Computed values

crystal, space group, functional, result
orthorhombic Cs2ZrO3, Cmcm, r2SCAN, root-mean-square displacement of Cs along one axis at 298 K 0.141 Å; root-mean-square displacement of Zr along one axis at 298 K 0.092 Å; root-mean-square displacement of O along one axis at 298 K 0.140 Å
double perovskite Ca2FeSbO6, -, r2SCAN+U, root-mean-square displacement of Ca along one axis at 298 K 0.080 Å; root-mean-square displacement of Fe along one axis at 298 K 0.063 Å; root-mean-square displacement of Sb along one axis at 298 K 0.051 Å; root-mean-square displacement of O along one axis at 298 K 0.079 Å
orthorhombic TiCu3, Pmmn, r2SCAN, root-mean-square displacement of Ti along one axis at 298 K 0.075 Å; root-mean-square displacement of Cu along one axis at 298 K 0.080 Å
SrNi(SO4)2, R-3, r2SCAN+U, root-mean-square displacement of Sr along one axis at 298 K 0.104 Å; root-mean-square displacement of Ni along one axis at 298 K 0.077 Å; root-mean-square displacement of S along one axis at 298 K 0.073 Å; root-mean-square displacement of O along one axis at 298 K 0.096 Å
CsCl-type VMn, -, r2SCAN, root-mean-square displacement of V along one axis at 298 K 0.061 Å; root-mean-square displacement of Mn along one axis at 298 K 0.065 Å
orthorhombic Ba2GaSbS5, Pnma, r2SCAN+rVV10, root-mean-square displacement of Ba along one axis at 298 K 0.110 Å; root-mean-square displacement of Ga along one axis at 298 K 0.101 Å; root-mean-square displacement of Sb along one axis at 298 K 0.110 Å; root-mean-square displacement of S along one axis at 298 K 0.112 Å
2H-YCuO2, P6_3/mmc, r2SCAN, root-mean-square displacement of Y along one axis at 298 K 0.083 Å; root-mean-square displacement of Cu along one axis at 298 K 0.114 Å; root-mean-square displacement of O along one axis at 298 K 0.085 Å
monoclinic CaMn3O(PO4)3, P2_1/m, r2SCAN+U, root-mean-square displacement of Ca along one axis at 298 K 0.105 Å; root-mean-square displacement of Mn along one axis at 298 K 0.089 Å; root-mean-square displacement of P along one axis at 298 K 0.080 Å; root-mean-square displacement of O along one axis at 298 K 0.105 Å
tetragonal Sr4BiPO, I4mm, r2SCAN+rVV10, root-mean-square displacement of Sr along one axis at 298 K 0.121 Å; root-mean-square displacement of Bi along one axis at 298 K 0.098 Å; root-mean-square displacement of P along one axis at 298 K 0.108 Å; root-mean-square displacement of O along one axis at 298 K 0.095 Å
K4UO2(PO4)2, P42/nmc, r2SCAN, root-mean-square displacement of K along one axis at 298 K 0.145 Å; root-mean-square displacement of U along one axis at 298 K 0.073 Å; root-mean-square displacement of P along one axis at 298 K 0.095 Å; root-mean-square displacement of O along one axis at 298 K 0.138 Å
orthorhombic Cd3TeS2, Fdd2, r2SCAN+rVV10, root-mean-square displacement of Cd along one axis at 298 K 0.145 Å; root-mean-square displacement of Te along one axis at 298 K 0.132 Å; root-mean-square displacement of S along one axis at 298 K 0.125 Å
tetragonal NiAs2O4, P4_2/mbc, r2SCAN+U, root-mean-square displacement of Ni along one axis at 298 K 0.079 Å; root-mean-square displacement of As along one axis at 298 K 0.086 Å; root-mean-square displacement of O along one axis at 298 K 0.100 Å
cubic CoIn2O4, Fd-3m, r2SCAN+U, root-mean-square displacement of Co along one axis at 298 K 0.074 Å; root-mean-square displacement of In along one axis at 298 K 0.068 Å; root-mean-square displacement of O along one axis at 298 K 0.075 Å
trigonal MoNiP8, P-31c, r2SCAN, root-mean-square displacement of Mo along one axis at 298 K 0.059 Å; root-mean-square displacement of Ni along one axis at 298 K 0.057 Å; root-mean-square displacement of P along one axis at 298 K 0.064 Å
orthorhombic YTeO3(NO3), Cmce, r2SCAN+rVV10, root-mean-square displacement of Y along one axis at 298 K 0.089 Å; root-mean-square displacement of N along one axis at 298 K 0.122 Å; root-mean-square displacement of Te along one axis at 298 K 0.083 Å; root-mean-square displacement of O along one axis at 298 K 0.137 Å
Ba2GaNbO6, Fm-3m, r2SCAN, root-mean-square displacement of Ba along one axis at 298 K 0.070 Å; root-mean-square displacement of Ga along one axis at 298 K 0.063 Å; root-mean-square displacement of Nb along one axis at 298 K 0.054 Å; root-mean-square displacement of O along one axis at 298 K 0.076 Å